r²SCAN molecular dynamics gives one impact of a neutral 25 eV Ar atom on CH3-functionalized amorphous SiO2 (4.1 Si-CH3 per nm²) (0° incidence, line of flight 0.98 Å from a H atom sitting 1.2 Å above the top and 1.54 Å from another H atom sitting 1.4 Å above the top, T_slab = 0 K, depths below the topmost host atom (negative above)) (remark: the total energy wasn't well conserved; one trajectory, not a mean; a learned potential made the glass) a kinetic energy of the slab (at 1.2 fs) of 0.00 eV, a kinetic energy of the slab (at 7.1 fs) of 0.00 eV, a kinetic energy of the slab (at 13.1 fs) of 0.13 eV, a kinetic energy of the slab (at 19.4 fs) of 1.17 eV, a kinetic energy of the slab (at 26.3 fs) of 2.70 eV and a kinetic energy of the slab (at 34.9 fs) of 7.02 eV.